DFT results

compound; space group; method; remark; top zone-centre optical mode [1/cm]
Mg4La2PtAg; Amm2; DFT (PBEsol); without LO-TO splitting; 252